Simulation summary

At the r²SCAN level, a Si vacancy near the interface of SiO2 on 4H-SiC(11-20) (site coordinated to 4 C in the 4H-SiC layer, at a distance of 2.2 Å from interface 2) (remark: one site in one model; a metastable level in HSE06; the defect moves or rebonds away from this site; includes a wider rearrangement of the stack; the same calculation in HSE06 missed its lab check) shows a transition level above valence band of 4H-SiC (+1/0) of 2.05 eV and a transition level above valence band of 4H-SiC (0/-1) of 1.65 eV.